{"formula": "substrate-free HfO2 film with a thickness of 8 cation layers, cut parallel to the (011) plane of the polar Pca21 crystal", "case": "polar along c, each face carrying 3 × 2 F in place of 3 O per 37 Å²", "xc": "r2SCAN+rVV10", "remark": "not checked against measurements; includes the effect of the field from its faces' net charge", "energy relative to the bulk monoclinic (P21/c) phase and free HF and H2O at 0 K [meV per cation]": -152.2}